Calculated properties

W2RhB2 (Immm) by r2SCAN => mean atoms-in-molecules (AIM) basin volume for W 13.1 Å³, mean atoms-in-molecules (AIM) basin volume for Rh 13.9 Å³, mean atoms-in-molecules (AIM) basin volume for B 7.8 Å³
La2RhS (Cmcm) by r2SCAN+rVV10 => mean atoms-in-molecules (AIM) basin volume for La 22.3 Å³, mean atoms-in-molecules (AIM) basin volume for Rh 26.8 Å³, mean atoms-in-molecules (AIM) basin volume for S 27.3 Å³
Y2Si (Pnma) by r2SCAN => mean atoms-in-molecules (AIM) basin volume for Y 19.6 Å³, mean atoms-in-molecules (AIM) basin volume for Si 37.4 Å³
Sr3Mo2O7 (Immm) by r2SCAN+U => mean atoms-in-molecules (AIM) basin volume for Sr 16.6 Å³, mean atoms-in-molecules (AIM) basin volume for Mo 10.0 Å³, mean atoms-in-molecules (AIM) basin volume for O 13.5 Å³
C32H20Cl4Cu2N2O8 (C2/m) by r2SCAN+rVV10 => mean atoms-in-molecules (AIM) basin volume for N 13.0 Å³, mean atoms-in-molecules (AIM) basin volume for H 6.2 Å³, mean atoms-in-molecules (AIM) basin volume for Cu 9.1 Å³, mean atoms-in-molecules (AIM) basin volume for C 10.2 Å³, mean atoms-in-molecules (AIM) basin volume for O 15.1 Å³, mean atoms-in-molecules (AIM) basin volume for Cl 29.5 Å³
CaCu4Ge (F-43m) by r2SCAN => mean atoms-in-molecules (AIM) basin volume for Ca 11.8 Å³, mean atoms-in-molecules (AIM) basin volume for Cu 13.8 Å³, mean atoms-in-molecules (AIM) basin volume for Ge 20.9 Å³
triplite lithium copper fluorosulfate by r2SCAN+U => mean atoms-in-molecules (AIM) basin volume for Li 3.3 Å³, mean atoms-in-molecules (AIM) basin volume for Cu 9.7 Å³, mean atoms-in-molecules (AIM) basin volume for S 3.4 Å³, mean atoms-in-molecules (AIM) basin volume for O 14.3 Å³, mean atoms-in-molecules (AIM) basin volume for F 13.5 Å³
CoNi6Rh2 (C2/m) by r2SCAN => mean atoms-in-molecules (AIM) basin volume for Co 10.6 Å³, mean atoms-in-molecules (AIM) basin volume for Ni 10.7 Å³, mean atoms-in-molecules (AIM) basin volume for Rh 14.1 Å³
Ti6NbIn3 (P21/m) by r2SCAN => mean atoms-in-molecules (AIM) basin volume for Ti 14.0 Å³, mean atoms-in-molecules (AIM) basin volume for Nb 23.3 Å³, mean atoms-in-molecules (AIM) basin volume for In 25.9 Å³
La3PdGe2 (Pnma) by r2SCAN => mean atoms-in-molecules (AIM) basin volume for La 25.7 Å³, mean atoms-in-molecules (AIM) basin volume for Pd 23.6 Å³, mean atoms-in-molecules (AIM) basin volume for Ge 32.0 Å³
Sr2CaCu9 (R-3m) by r2SCAN => mean atoms-in-molecules (AIM) basin volume for Sr 17.9 Å³, mean atoms-in-molecules (AIM) basin volume for Ca 13.6 Å³, mean atoms-in-molecules (AIM) basin volume for Cu 16.9 Å³
NbGe (P213) by r2SCAN => mean atoms-in-molecules (AIM) basin volume for Nb 15.4 Å³, mean atoms-in-molecules (AIM) basin volume for Ge 18.5 Å³
Ti2TeS2 (P21/m) by r2SCAN => mean atoms-in-molecules (AIM) basin volume for Ti 10.2 Å³, mean atoms-in-molecules (AIM) basin volume for Te 33.8 Å³, mean atoms-in-molecules (AIM) basin volume for S 27.1 Å³
Pu2N2F (C2/m) by r2SCAN => mean atoms-in-molecules (AIM) basin volume for Pu 18.5 Å³, mean atoms-in-molecules (AIM) basin volume for N 13.9 Å³, mean atoms-in-molecules (AIM) basin volume for F 12.3 Å³
C19H14Cl2O2 (P-1) by r2SCAN+rVV10 => mean atoms-in-molecules (AIM) basin volume for C 10.4 Å³, mean atoms-in-molecules (AIM) basin volume for H 6.0 Å³, mean atoms-in-molecules (AIM) basin volume for O 13.4 Å³, mean atoms-in-molecules (AIM) basin volume for Cl 31.2 Å³
RbPuSbO6 (Imma) by r2SCAN => mean atoms-in-molecules (AIM) basin volume for Rb 30.4 Å³, mean atoms-in-molecules (AIM) basin volume for Pu 13.8 Å³, mean atoms-in-molecules (AIM) basin volume for Sb 8.9 Å³, mean atoms-in-molecules (AIM) basin volume for O 16.0 Å³
C8H14Cl4CuN4S2 (P-1) by r2SCAN+rVV10 => mean atoms-in-molecules (AIM) basin volume for Cu 12.9 Å³, mean atoms-in-molecules (AIM) basin volume for C 9.5 Å³, mean atoms-in-molecules (AIM) basin volume for N 15.0 Å³, mean atoms-in-molecules (AIM) basin volume for H 4.9 Å³, mean atoms-in-molecules (AIM) basin volume for S 25.2 Å³, mean atoms-in-molecules (AIM) basin volume for Cl 31.8 Å³
Y4GaC2S (P-6m2) by r2SCAN => mean atoms-in-molecules (AIM) basin volume for Y 15.2 Å³, mean atoms-in-molecules (AIM) basin volume for Ga 35.2 Å³, mean atoms-in-molecules (AIM) basin volume for C 20.6 Å³, mean atoms-in-molecules (AIM) basin volume for S 26.4 Å³
ordered Cu3Ta0.5Nb0.5Se4 (F-43m) by r2SCAN => mean atoms-in-molecules (AIM) basin volume for Cu 15.0 Å³, mean atoms-in-molecules (AIM) basin volume for Ta 14.3 Å³, mean atoms-in-molecules (AIM) basin volume for Nb 14.0 Å³, mean atoms-in-molecules (AIM) basin volume for Se 30.7 Å³
C2H9N9O (P-1) by r2SCAN+rVV10 => mean atoms-in-molecules (AIM) basin volume for C 4.4 Å³, mean atoms-in-molecules (AIM) basin volume for H 2.8 Å³, mean atoms-in-molecules (AIM) basin volume for O 15.5 Å³, mean atoms-in-molecules (AIM) basin volume for N 13.3 Å³
AsS2 (C2/m) by r2SCAN+rVV10 => mean atoms-in-molecules (AIM) basin volume for As 18.1 Å³, mean atoms-in-molecules (AIM) basin volume for S 23.2 Å³
C11H11ClN2O4 (P21) by r2SCAN+rVV10 => mean atoms-in-molecules (AIM) basin volume for C 8.4 Å³, mean atoms-in-molecules (AIM) basin volume for H 4.9 Å³, mean atoms-in-molecules (AIM) basin volume for O 15.4 Å³, mean atoms-in-molecules (AIM) basin volume for N 16.3 Å³, mean atoms-in-molecules (AIM) basin volume for Cl 31.0 Å³
tetragonal thallium monosulfide (I4/mcm) by r2SCAN+rVV10 => mean atoms-in-molecules (AIM) basin volume for Tl 24.3 Å³, mean atoms-in-molecules (AIM) basin volume for S 27.3 Å³
trirutile lithium hexafluorotitanate by r2SCAN => mean atoms-in-molecules (AIM) basin volume for Li 3.0 Å³, mean atoms-in-molecules (AIM) basin volume for Ti 6.5 Å³, mean atoms-in-molecules (AIM) basin volume for F 13.7 Å³
sodium hexafluoroplatinate (Na2PtF6) (P321) by r2SCAN => mean atoms-in-molecules (AIM) basin volume for Na 8.3 Å³, mean atoms-in-molecules (AIM) basin volume for Pt 12.3 Å³, mean atoms-in-molecules (AIM) basin volume for F 16.2 Å³
C6H18MgN4O12S2 (P-1) by r2SCAN+rVV10 => mean atoms-in-molecules (AIM) basin volume for N 12.8 Å³, mean atoms-in-molecules (AIM) basin volume for H 2.9 Å³, mean atoms-in-molecules (AIM) basin volume for Mg 4.6 Å³, mean atoms-in-molecules (AIM) basin volume for C 10.4 Å³, mean atoms-in-molecules (AIM) basin volume for O 18.3 Å³, mean atoms-in-molecules (AIM) basin volume for S 5.2 Å³
rubidium metasilicate (Rb2SiO3) (P21/c) by r2SCAN => mean atoms-in-molecules (AIM) basin volume for Rb 26.3 Å³, mean atoms-in-molecules (AIM) basin volume for Si 2.9 Å³, mean atoms-in-molecules (AIM) basin volume for O 18.5 Å³
CsMgAsS3 (P21/m) by r2SCAN+rVV10 => mean atoms-in-molecules (AIM) basin volume for Cs 36.9 Å³, mean atoms-in-molecules (AIM) basin volume for As 17.2 Å³, mean atoms-in-molecules (AIM) basin volume for Mg 6.1 Å³, mean atoms-in-molecules (AIM) basin volume for S 33.1 Å³
Hf5MnRh4 (P4/mmm) by r2SCAN => mean atoms-in-molecules (AIM) basin volume for Hf 13.5 Å³, mean atoms-in-molecules (AIM) basin volume for Mn 17.4 Å³, mean atoms-in-molecules (AIM) basin volume for Rh 21.0 Å³
YIn2Sn (I-4m2) by r2SCAN => mean atoms-in-molecules (AIM) basin volume for Y 17.3 Å³, mean atoms-in-molecules (AIM) basin volume for In 26.5 Å³, mean atoms-in-molecules (AIM) basin volume for Sn 29.9 Å³
Bi2GeO5 (Cmc21) by r2SCAN => mean atoms-in-molecules (AIM) basin volume for Bi 18.5 Å³, mean atoms-in-molecules (AIM) basin volume for Ge 8.2 Å³, mean atoms-in-molecules (AIM) basin volume for O 14.4 Å³
Ga(NO2)(NO3)4 (C2) by r2SCAN+rVV10 => mean atoms-in-molecules (AIM) basin volume for Ga 7.6 Å³, mean atoms-in-molecules (AIM) basin volume for N 5.6 Å³, mean atoms-in-molecules (AIM) basin volume for O 14.4 Å³